Calculated properties

Q: What does PBEsol on HSE06 geometries give for an Y_Al-V_Al pair in 2H-aluminum nitride (charge -2, spin 1/2, about Cs symmetry)?
A: The net spin magnetization summed over all Al sites is 0.02 electrons, the net spin magnetization summed over all N sites is 0.97 electrons and the net spin magnetization summed over all Y sites is 0.00 electrons.